When ferroelectric LN (R3c, No. 161) (+2.4% uniaxial strain along [11-20], other dimensions held) is calculated with DFT (PBE), the E_strained − E_unstrained is 3.338 meV atom⁻¹ and the tension-positive uniaxial stress is 3.925 GPa.

We ran DFT (PBEsol) on ordered Sn0.5Ge0.5O2 (Pmn21, No. 31) (+4.5% uniaxial strain along [100], other dimensions held) (remark: doubtful) and found that its E_strained − E_unstrained is 25.10 meV atom⁻¹.

We ran DFT (r2SCAN) on LuCd (Pm-3m) (on the lattice of SmCd) (remark: without LO-TO splitting) and found that its highest Γ-point phonon frequency is 64 cm⁻¹.

We ran DFT-LDA on CuAlF4 (Cmmm, No. 65) and found that its theoretical smallest valence-to-conduction band gap at the same k-point is 0.665 eV.